Calculated properties

4H-CSi, B–F defect pair (B_{C}–F_{C}), 4H polytype, charge +1, spin 1/2, on the quasi-cubic site of C and the quasi-cubic site of C, about C1 symmetry, nucleus: Si with 4 C at 1.87 to 1.89 Å, 2.91 Å from the atom with the most spin
functional: r²SCAN on HSE06 geometries
remark: this charge is never the stable one; the isotropic part lacks core polarization
isotropic HFCC of ²⁹Si: -32.8 MHz
²⁹Si dipolar hyperfine coupling T (A∥ = a_iso + 2T): -1.96 MHz

α-quartz O2Si (P3_221), Ge–N defect pair (Ge_{Si}–N_{O}), charge +1, spin 1, about C1 symmetry, nucleus: Si with 3 O at 1.58 Å and 1 N at 1.81 Å, 1.81 Å from the atom with the most spin
functional: hybrid DFT (HSE06)
remark: the isotropic part lacks core polarization
isotropic HFCC of ²⁹Si: 19.9 MHz
²⁹Si dipolar hyperfine coupling T (A∥ = a_iso + 2T): -0.54 MHz

β-N4Si3 (P6_3/m), native Si interstitial, charge +3, spin 1/2, about Cs symmetry, nucleus: Si with 4 N at 1.64 to 1.81 Å and 2 Si at 2.44 to 2.46 Å, part of the defect, 2.46 Å from the atom with the most spin
functional: r²SCAN on HSE06 geometries
remark: the isotropic part lacks core polarization
isotropic HFCC of ²⁹Si: -4.66 MHz
²⁹Si dipolar hyperfine coupling T (A∥ = a_iso + 2T): 0.21 MHz

Si-I, vanadium interstitial, charge +1, spin 2, about D2d symmetry, nucleus: Si with 4 Si at 2.33 to 2.35 Å, 4.81 Å from the atom with the most spin, mean of 4 alike
functional: r²SCAN on HSE06 geometries
remark: the ground state is unsure; the isotropic part lacks core polarization
isotropic HFCC of ²⁹Si: -5.27 MHz
²⁹Si dipolar hyperfine coupling T (A∥ = a_iso + 2T): -0.33 MHz

wurtzite OZn, Si–vacancy defect pair (Si_{Zn}–V_{Zn}), charge +2, spin 1, about Cs symmetry, nucleus: Si with 4 O at 1.62 to 1.68 Å, part of the defect, 4.85 Å from the atom with the most spin
functional: DD-PBE0 on HSE06 geometries
remark: the isotropic part lacks core polarization
isotropic HFCC of ²⁹Si: 0.10 MHz
²⁹Si dipolar hyperfine coupling T (A∥ = a_iso + 2T): -0.10 MHz

Si2N2O (Cmc21), vacancy of N next to a vacancy of Si, charge 0, spin 1/2, about C1 symmetry, nucleus: Si with 2 O at 1.64 to 1.66 Å and 2 N at 1.76 to 1.80 Å, part of the defect, 3.3 Å from the atom with the most spin
functional: DD-PBE0 on HSE06 geometries
remark: the isotropic part lacks core polarization
isotropic HFCC of ²⁹Si: 0.21 MHz
²⁹Si dipolar hyperfine coupling T (A∥ = a_iso + 2T): -0.37 MHz

zincblende Si0.5Ge0.5 (F-43m), Fe interstitial, an ordered alloy, charge 0, spin 1, about Td symmetry, nucleus: Si with 4 Ge at 2.40 Å, 6.05 Å from the atom with the most spin, mean of 12 alike
functional: r²SCAN on HSE06 geometries
remark: the isotropic part lacks core polarization
isotropic HFCC of ²⁹Si: 0.66 MHz
²⁹Si dipolar hyperfine coupling T (A∥ = a_iso + 2T): 0.00 MHz

O4SiZr (I4_1/amd), Zr vacancy, charge +1, spin 1/2, about C1 symmetry, nucleus: Si with 4 O at 1.62 to 1.63 Å, 3.47 Å from the atom with the most spin
functional: r²SCAN on HSE06 geometries
remark: the state is in doubt; the isotropic part lacks core polarization
isotropic HFCC of ²⁹Si: 1.29 MHz
²⁹Si dipolar hyperfine coupling T (A∥ = a_iso + 2T): -0.35 MHz